At the r2SCAN meta-GGA level, Hf2Ir3Al (P63/mmc) shows a nearest-neighbour Ir–Al distance of 2.51 angstrom and a nearest-neighbour Hf–Ir distance of 2.84 angstrom. At the r2SCAN meta-GGA level, MgTi2C (R-3m) shows a nearest-neighbour Ti–C distance of 2.11 angstrom and a smallest magnesium–magnesium separation d_min of 3.09 angstrom. At the r2SCAN meta-GGA level, In₃Nb₁₂Ta (Pmmm) shows a smallest niobium–niobium separation d_min of 2.55 angstrom, a nearest-neighbour Ta–Nb distance of 2.91 angstrom and a nearest-neighbour Nb–In distance of 2.96 angstrom. According to r2SCAN meta-GGA, CaZrAs2 (R-3m) has a nearest-neighbour Zr–As distance of 2.76 angstrom and a nearest-neighbour Ca–As distance of 2.95 angstrom. At the r2SCAN meta-GGA level, AuMg₄Sc₅ (P4/mmm) shows a nearest-neighbour Sc–Au distance of 2.95 angstrom and a nearest-neighbour Sc–Mg distance of 3.08 angstrom. According to r2SCAN+rVV10, KRb₂BP₂ (C2/c) has a nearest-neighbour B–P distance of 1.77 angstrom, a nearest-neighbour Rb–B distance of 3.17 angstrom and a nearest-neighbour K–B distance of 3.34 angstrom. At the r2SCAN meta-GGA level, AgAuBi (P4/nmm) shows a nearest-neighbour Ag–Au distance of 2.89 angstrom and a nearest-neighbour Au–Bi distance of 2.94 angstrom. At the r2SCAN meta-GGA level, In₃Cu (Pnma) shows a nearest-neighbour Cu–In distance of 2.72 angstrom. According to r2SCAN meta-GGA, RhCoCsS₃ (P2₁/m) has a nearest-neighbour Co–S distance of 2.24 angstrom, a nearest-neighbour Rh–S distance of 2.35 angstrom and a nearest-neighbour Cs–S distance of 3.43 angstrom. At the r2SCAN meta-GGA level, Hg₂Ba (P6/mmm) shows a smallest mercury–mercury separation d_min of 2.98 angstrom and a nearest-neighbour Ba–Hg distance of 3.64 angstrom. At the r2SCAN meta-GGA level, Tl₅Y₃ (Cmcm) shows a nearest-neighbour Y–Tl distance of 3.09 angstrom and a smallest thallium–thallium separation d_min of 3.12 angstrom. At the r2SCAN meta-GGA level, SnRuFeZr (F-43m) shows a nearest-neighbour Fe–Sn distance of 2.78 angstrom and a nearest-neighbour Zr–Ru distance of 2.78 angstrom. According to r2SCAN meta-GGA, Sn₂Cu₉Sc (R-3m) has a smallest copper–copper separation d_min of 2.46 angstrom, a nearest-neighbour Cu–Sn distance of 2.81 angstrom and a nearest-neighbour Sc–Cu distance of 2.86 angstrom. According to r2SCAN+rVV10, BiBa₅P₂ (I4/mcm) has a nearest-neighbour Ba–P distance of 3.15 angstrom and a nearest-neighbour Ba–Bi distance of 3.85 angstrom. At the r2SCAN meta-GGA level, Au₆CuMn (C2/m) shows a nearest-neighbour Cu–Au distance of 2.81 angstrom, a smallest gold–gold separation d_min of 2.82 angstrom and a nearest-neighbour Mn–Au distance of 2.86 angstrom. At the r2SCAN meta-GGA level, Mn₅VNb₄ (P4/mmm) shows a nearest-neighbour V–Mn distance of 2.60 angstrom and a nearest-neighbour Nb–Mn distance of 2.63 angstrom. According to r2SCAN meta-GGA, Al₂CoSc (Pnma) has a nearest-neighbour Co–Al distance of 2.38 angstrom and a nearest-neighbour Sc–Co distance of 2.57 angstrom. According to r2SCAN meta-GGA, Cu₄RbF₈ (C2/m) has a nearest-neighbour Cu–F distance of 1.95 angstrom and a nearest-neighbour Rb–F distance of 2.86 angstrom. According to r2SCAN+rVV10, C₁₄H₁₃IN₂O₅ (Cc) has a nearest-neighbour C–H distance of 1.08 angstrom, a nearest-neighbour C–O distance of 1.22 angstrom, a nearest-neighbour C–N distance of 1.33 angstrom, a smallest nitrogen–nitrogen separation d_min of 1.34 angstrom, a smallest carbon–carbon separation d_min of 1.39 angstrom and a nearest-neighbour C–I distance of 2.06 angstrom. According to r2SCAN+U, CoMgF₆ (P-31c) has a nearest-neighbour Co–F distance of 1.79 angstrom and a nearest-neighbour Mg–F distance of 2.00 angstrom. At the r2SCAN+rVV10 level, GdInTeSe (R3m) shows a nearest-neighbour Gd–Se distance of 2.89 angstrom, a nearest-neighbour Gd–Te distance of 3.12 angstrom and a nearest-neighbour In–Te distance of 3.30 angstrom. According to r2SCAN meta-GGA, RaNi2S4 (P21/m) has a smallest sulfur–sulfur separation d_min of 2.11 angstrom, a nearest-neighbour Ni–S distance of 2.20 angstrom and a nearest-neighbour Ra–S distance of 3.26 angstrom. According to r2SCAN+U, Mn₃TiP₄O₁₆ (Pm) has a nearest-neighbour P–O distance of 1.50 angstrom, a nearest-neighbour Mn–O distance of 1.86 angstrom and a nearest-neighbour Ti–O distance of 1.89 angstrom. At the r2SCAN meta-GGA level, AlV₂Sb₃ (P-4m2) shows a nearest-neighbour Al–Sb distance of 2.66 angstrom, a nearest-neighbour V–Al distance of 2.76 angstrom and a nearest-neighbour V–Sb distance of 2.76 angstrom. According to r2SCAN meta-GGA, Nb₄BC₂ (Cmcm) has a nearest-neighbour Nb–C distance of 2.14 angstrom and a nearest-neighbour Nb–B distance of 2.28 angstrom. According to r2SCAN meta-GGA, RaCrN2 (Cmce) has a nearest-neighbour Cr–N distance of 1.79 angstrom and a nearest-neighbour Ra–N distance of 2.88 angstrom. According to r2SCAN+rVV10, C₁₂H₁₂DyNaO₁₂ (C222₁) has a nearest-neighbour H–O distance of 0.97 angstrom, a nearest-neighbour H–C distance of 1.08 angstrom, a nearest-neighbour C–O distance of 1.25 angstrom, a smallest carbon–carbon separation d_min of 1.38 angstrom, a nearest-neighbour Dy–O distance of 2.28 angstrom and a nearest-neighbour Na–O distance of 2.31 angstrom. According to r2SCAN meta-GGA, MgHfIrZn (F-43m) has a nearest-neighbour Hf–Ir distance of 2.78 angstrom, a nearest-neighbour Mg–Ir distance of 2.78 angstrom and a nearest-neighbour Mg–Zn distance of 2.78 angstrom. At the r2SCAN+rVV10 level, PtRbP (P-6m2) shows a nearest-neighbour Pt–P distance of 2.29 angstrom and a nearest-neighbour Rb–Pt distance of 3.59 angstrom. At the r2SCAN+rVV10 level, C₁₅H₉F₅N₂O (P-1) shows a nearest-neighbour C–H distance of 1.08 angstrom, a nearest-neighbour C–N distance of 1.29 angstrom, a nearest-neighbour C–F distance of 1.33 angstrom, a nearest-neighbour C–O distance of 1.35 angstrom and a smallest carbon–carbon separation d_min of 1.37 angstrom. At the r2SCAN+U level, Mn2O(PO4) (C2/c) shows a nearest-neighbour P–O distance of 1.52 angstrom and a nearest-neighbour Mn–O distance of 1.92 angstrom. According to r2SCAN+rVV10, TcBaTl₂I₈ (P-1) has a nearest-neighbour Tc–I distance of 2.70 angstrom, a nearest-neighbour Tl–I distance of 3.32 angstrom and a nearest-neighbour Ba–I distance of 3.37 angstrom.